We ran one-shot HSE06 on r²SCAN+rVV10 orbitals and geometries on an unsupported (010) nanosheet comprising 2 cationic layers of orthorhombic Pca21-Hf₀.₅Zr₀.₅O₂ (c-axis polarization, alternating hafnium and zirconium planes, H₂O uptake of 2 per 27 Å² per side) (remark: not checked against measurements) and found that its energy relative to the bulk monoclinic (P21/c) phase and free H2O at 0 K is 22.8 meV per cation. When a slab model of the antipolar orthorhombic Pbca HfO₂ (011) surface (free-standing, 8 cation layers) (Miller indices referred to a 10.0 × 5.2 × 5.0 Å cell, 6 H₂O adsorbed per 72 Å² surface cell on each side) is calculated with LDA on r²SCAN+rVV10 geometries (remark: not checked against measurements), the energy relative to the bulk monoclinic (P21/c) phase and free H2O at 0 K is -108.6 meV per cation and the energy of the crystal that it was cut from relative to the bulk monoclinic (P21/c) phase is 28.9 meV per cation.